First-principles data

ZnS in F-43m, No. 216, interstitial Cu atom at an intrinsic stacking fault (ISF) on (111), q = +1 by r2SCAN meta-GGA => copper Bader net charge at the most energetically favourable site within the fault 0.43 e, nearest-neighbor distance of Cu at the most stable fault site 2.248 Å, Q_Bader(Cu), far from the fault 0.48 e, shortest interatomic distance to Cu at a site far from the fault 2.353 Å
gaseous PdCl2(cod)⁻, doublet, rearranged, anion of: dichloro(1,5-cyclooctadiene)palladium by ωB97X-D3(BJ) => shortest Pd–Cl interatomic distance 2.387 Å, shortest Pd–C interatomic distance 2.299 Å
amorphous In-Ga-Zn-O (In:Ga:Zn = 3:1:1), In atom (bonded to 4 O; to 5 O without the defect; 2.86 Å from the defect) at an O vacancy holding one H (charge +1; as H on metal; the missing O was bonded to 2 In, 1 Ga and 1 Zn; nearest metals Ga at 1.8 Å, Zn at 2.3 Å, In at 2.6 Å, In at 2.9 Å and In at 3.1 Å) by HSE06 on r²SCAN geometries (remark: such values missed their lab check, which had only other elements; a learned potential made the glass) => indium-115 quadrupolar coupling C_Q -366 MHz
4H-SiC, pair made of N replacing C and a vacant Si site, at the h site of C and the k site of Si, spin moment 1 μB in charge state -2 and 0 μB in charge state -3 by DD-r²SCAN (remark: such barriers missed their lab check, and real ones can be far lower) => electron capture barrier E_b (classical, CCD, initial charge state q = -2) 0.02 eV, Marcus barrier for conduction-band electron capture by the -2 charge state 0.03 eV
reaction MoH2Cp2* → MoHCp2* + H* on Si-terminated tetragonal MoSi2(112) precovered with 4.8 CH3 per nm², cell cross-section 1.65 nm^2 by optB88-vdW//rev-vdW-DF2 (remark: the same calculation in rev-vdW-DF2 missed its lab check on clean surfaces' barriers; the surface itself rearranges; the layer rearranges into a higher form than its reference, and a lower one may exist; the clean surface was searched harder than the layer; it binds differently on the clean surface) => difference in gas-referenced transition-state energy between the covered and clean surfaces (covered − clean) 1.36 eV
aqueous-phase rupture of the Zr–N linkage in ZrF3-NH2, a molecular model of surface-oxidised zirconium nitride, by HF together with H3O⁺, via initial addition of the incoming ligand to the metal, 1 M etchant as a preformed complex, 3 added explicit waters by ωB97M-V/SMD//B3LYP-D4 (remark: this method missed its lab check; includes the metal's uptake of water; the metal may hold too few waters) => free energy of the pre-reaction complex with respect to the isolated reactants at 25 °C -166.1 kJ mol⁻¹, ΔG at 25 °C from the separated reactants to the first transition state (Zr–F bond formation with hydrogen transfer) -152.8 kJ mol⁻¹, Gibbs energy with respect to the infinitely separated reactants of the intermediate with the bond intact and a new group other than water coordinated to the metal at 25 °C -179.0 kJ mol⁻¹, free energy of the second transition state (Zr–N bond breaking and hydrogen transfer) with respect to the isolated reactants at 25 °C -127.2 kJ mol⁻¹, Gibbs free energy of the product complex relative to the separated reactants at 25 °C -228.5 kJ mol⁻¹
amorphous Si3N4 with F and NH surface densities of 4.3 and 4.3 nm⁻², respectively, etch step (*N)2SiF2 + F2(g) → (*N)SiF3 + *NF (F2 breaking the Si-N back bond; once the site has reacted with 1 HF), Si site, starting coordination 2 F (1.58, 1.58 Å) + 2 N (1.72, 1.74 Å), rupture of the 1.74 Å bond, lateral cell area 1.16 nm² by r²SCAN+rVV10 (remark: its edge-sharing tetrahedra may be unusually reactive; one patch of a glass that a learned potential made; one site of one small amorphous model; the surface is metastable, as it has a lower form) => vacuum-aligned highest occupied level of the product slab, free of gaseous products -6.54 eV, E_LUMO − E_vac of the slab (after the step, any gaseous product desorbed) -2.85 eV, shift in the out-of-plane dipole per cell relative to the pre-step surface (positive toward vacuum, after reaction and loss of any volatile product) -0.17 e Å
amorphous indium zinc oxide with an atomic In:Zn ratio of 2:1, O atom (bonded to 3 In and 1 Zn; to 4 In and 1 Zn without the defect; 4.00 Å from the defect) at an O vacancy holding two H (charge +2; as one H on metal and a hydroxyl; the missing O was bonded to 2 In and 2 Zn; nearest metals Zn at 2.2 Å, In at 2.2 Å, Zn at 2.3 Å, In at 2.6 Å and In at 2.9 Å) by LAK on r²SCAN geometries (remark: such values missed their lab check; a learned potential made the glass; includes a lasting rearrangement of the glass) => ¹⁷O quadrupole coupling C_Q (eQV_zz/h) -1.46 MHz
diffusion of the pair of substitutional P and a vacancy on Si sites along the (110) twin boundary in MnP-type NiSi by RPBE (remark: not checked against measurements) => segregation energy relative to the same defect in bulk NiSi (negative = favourable) -0.66 eV
clean m-HfO2(001), N atom (bonded to 2 C and Hf; one of 2 alike) of intact adsorbed Hf(NMe2)4, at a coverage of 0.95/nm² by r²SCAN ΔSCF on r²SCAN+rVV10 geometries (remark: not checked against measurements; the surface is metastable, as it has a lower form; partly dissociated, with a bond stretched by over 18%; includes a rearrangement of the slab) => shift of the nitrogen 1s binding energy from that of nitrogen bonded to 2 C and one Hf in tetrakis(dimethylamino)hafnium vapour -0.21 eV, initial-state term of ΔE_B(N 1s), referenced to N coordinated to 2 C and Hf in the free Hf(NMe₂)₄ molecule 0.79 eV, core-hole screening contribution to the N 1s core-level shift with respect to N bound to 2 C and Hf in gas-phase TDMAH -1.00 eV
gaseous AlC5H12N in the saturated vapor over solid Al2(C5H10N)2H4 (C5H10N has SMILES C1CC[N-]CC1), molecular crystal in the P21/c structure, primitive cell of 2 formula units by rev-vdW-DF2 (remark: this method missed its lab check on differences between like compounds; melting and decomposition are ignored; this method overstates metal-organics' vapor pressures, on average over tenfold; this functional's sublimation energies depend on the pseudopotentials) => gas-phase mole fraction at the 1 Torr saturation temperature 1.3e-08
Ge(110):H (1 H per top Ge), etch step (*Ge)(*GeH)2GeBr + HBr(g) → (*GeH)2GeBr2 + *GeH (HBr breaking the Ge-Ge back bond), supercell cross-section 1.36 nm² by transition-state theory on rev-vdW-DF2//r²SCAN+rVV10 (remark: r2SCAN+rVV10 missed its lab check on barriers) => log₁₀[r(1 Torr, 25 °C)/s⁻¹] for reaction from the gas phase (r per free site) -21.4, log₁₀[r(1 Torr, 250 °C)/s⁻¹] for reaction from the gas phase (r per free site) -10.6, log₁₀[r(1 Torr, 600 °C)/s⁻¹] for reaction from the gas phase (r per free site) -4.8, decadic logarithm of the barrier-crossing rate constant in s⁻¹ from the adsorbed state at 25 °C -15.3, decadic logarithm of the barrier-crossing rate constant in s⁻¹ from the adsorbed state at 250 °C -3.2
aqueous Si–N cleavage of the SiF3-NHSiF3 cluster model of SiN_x with water as the reactant and H3PO4 as the promoter, 1 M etchant, 3 more waters treated explicitly, associative channel, distinct from the lowest-lying path found by LC-ωPBE-D3(BJ)/SMD//B3LYP-D4 (remark: this method missed its lab check; rough, as a constrained structure stands in for a saddle; ωB97M-V's Si-N barriers are far below those from measured etch rates) => ΔG‡ at 25 °C (maximum rise in G from the reactants or any prior minimum) 33.1 kJ mol⁻¹
Si on C's site near the interface of SiO2 on 4H-SiC(1-100), 0.7 Å into the 4H-SiC from interface 1, at a site bonded to 4 Si by HSE06 hybrid DFT (remark: one site in one model) => net spin moment of the cell at charge +1 1 μB, nearest-neighbor distance of the Si atom, to O, charge state +1 1.640 Å, IAO-based partial atomic charge on Si at total charge +1 0.70 e, largest Hirshfeld-projected spin on any one atom, an Si atom, charge state +1 0.25 μB
Co2(CO)6(HC≡CtBu) adsorbed on the clean W(110) surface, undissociated, 0.67 molecules/nm² by rev-vdW-DF2 (remark: partly dissociated, with a bond stretched by over 18%) => d_min(Co_ads-W_surf) 2.52 Å
hydroxylated α-Al2O3(0001) with 15.3 bridging OH/nm², reaction O-H* + (O)2AlMe* → (O)3Al* + CH4 (later ligand exchange; following O-H* + AlMe3 → O-AlMe2* + CH4 and then O-H* + O-AlMe2* → (O)2AlMe* + CH4; the grafted Al is bonded to two O and one OH of the surface), periodic surface cell, 1.37 nm² by transition-state theory on RPBE//r²SCAN+rVV10 (remark: r2SCAN+rVV10 missed its lab check on barriers) => lg(k/s⁻¹) at 100 °C -0.9, lg(k/s⁻¹) at 200 °C 2.0, lg(k/s⁻¹) at 300 °C 4.0, lg(k/s⁻¹) at 400 °C 5.3
amorphous In-Ga-Zn-O (In:Ga:Zn = 1:3:2), O atom (of a hydroxyl; neighbours Zn at 1.95 Å (which has 5 O), In at 2.10 Å (6 O); H at 0.983 Å; 0.98 Å from the defect) at interstitial H (charge +1; as a hydroxyl; nearest metals Zn at 2.3 Å, In at 2.6 Å, Ga at 2.8 Å, Zn at 2.9 Å and Ga at 2.9 Å), spectral broadening 1 eV, measured ZnO peak used as the energy calibration standard by r²SCAN with a full core hole (remark: such values missed their lab check; a learned potential made the glass; includes a lasting rearrangement of the glass) => O K-edge XANES onset energy at σ = 0.25 Mb 533.46 eV, center of gravity of the O K-edge absorption from 528 to 548 eV 539.39 eV, E_peak of the O K-edge absorption (single peak) 538.8 eV
OsAl in Pm-3m, No. 221, K replacing Al by r2SCAN meta-GGA => net Bader charge of potassium 0.45 e, local magnetic moment on K 0 μB, V_rel 10.8 Å³, shortest K-Os interatomic distance 2.71 Å, shortest K-Al interatomic distance 3.01 Å
gaseous BBr3(NCMe), name: (acetonitrile)tribromoboron by G0W0@ωB97X-D3(BJ)//ωB97X-D3(BJ) (remark: not checked against measurements) => ionization energy of occupied level 10, counted from the highest, degenerate levels grouped 20.6 eV, ionization energy of occupied level 11, counted from the highest, degenerate levels grouped 23.1 eV, ionization energy of occupied level 12, counted from the highest, degenerate levels grouped 24.5 eV, ionization energy of occupied level 13, counted from the highest, degenerate levels grouped 26.8 eV, ionization energy of occupied level 14, counted from the highest, degenerate levels grouped 31.7 eV
ZnEt2 adsorbed on fluorinated MgO(111), with 13.1 bridging F per nm², coverage 1.09 per nm², intact by r²SCAN+rVV10 => smallest interatomic distance between non-bonded adsorbate H and surface Mg atoms 3.22 Å
surface reaction H2(ad) → 2 H(ad) on Rh(211) with coadsorbed cyclopentadienyl at 2.2 nm⁻², cell cross-section 1.78 nm^2 by rev-vdW-DF2 (remark: not checked against measurements; the layer rearranges into a higher form than its reference, and a lower one may exist; it may split as it lands) => ΔE_r (each adsorbed species calculated separately) -0.79 eV
Al–N(CH3)2 bond cleavage in Al(N(CH3)2)I* to AlI* + N(CH3)2* on the Al-terminated (110) surface of D023-ZrAl3 by optB88-vdW//rev-vdW-DF2 (remark: the same calculation in rev-vdW-DF2 missed its lab check) => reaction barrier measured from the adsorbed reactant 0.93 eV
SiCl4 adsorbed on the N(CH3)2-precovered Si-terminated Mo3Si(110) surface (3.7 N(CH3)2/nm²), cell cross-section 1.35 nm^2 by rev-vdW-DF2 (remark: the search may have missed a lower arrangement of the layer) => net adsorbate charge (Bader partitioning of the electron density) -0.01 e, adsorption-induced work function change 0.02 eV, highest harmonic vibrational frequency of the adsorbate 591 cm-1
ordered inverse spinel Zn2SnO4 in P4122, No. 91, F at an interstitial site, chemical potentials referenced to the elemental phases by HSE06 hybrid DFT (remark: a lower state may be missing; the guest may have taken a host atom's site; not checked against measurements) => ΔH_f (E_F = E_VBM + E_g/2) 0.34 eV, equilibrium charge state for a mid-gap Fermi level 1 e, formation energy at the VBM for charge state +2 -2.33 eV, formation energy at the VBM for charge state +1 -1.32 eV